{"formula": "near-interface In_Al in an a-Al2O3/a-InGaZn4O7 stack", "case": "0.9 Å from interface 2 in a-Al2O3, coordinated by 5 O", "xc": "DFT-HSE06", "remark": "one site in one model; shallow levels aren't counted", "stable charge state across the a-InGaZn4O7 band gap [e]": 0.00}
{"formula": "extra B atom at an interstitial site near the amorphous HfO2/amorphous InGaZn4O7 interface", "case": "1.3 Å into the amorphous InGaZn4O7 from interface 2, bonded to 4 O at charge +3", "xc": "DFT-r2SCAN", "remark": "one site in one model; shallow levels aren't counted; includes a wider rearrangement of the stack", "stable charge state across the a-InGaZn4O7 band gap [e]": 3}